* Fe substituting for Ga, with H added, near the a-Al2O3/a-InGaZnO4 interface, 2.3 angstroms inside the InGaZnO4 (amorphous) from interface 1: HSE06 (remark: one site in one model; this method missed its lab check) isotropic hyperfine coupling constant A_iso of the 57Fe nucleus with the most spin density, charge state 0 -26.6 MHz